First-principles data

indium zinc oxide (amorphous, 1 In per 2 Zn), metal atom (of those within 4 Å) whose 1s level changes most at interstitial H (charge +1) by HSE06 ΔSCF on r2SCAN geometries (remark: not checked against measurements; a learned potential made the glass; some sites aren't minima in HSE06; some sites include a lasting rearrangement of the glass) => scatter (1σ) of the core-level Zn 2p binding-energy shift (over 21 sites where that is Zn) 0.24 eV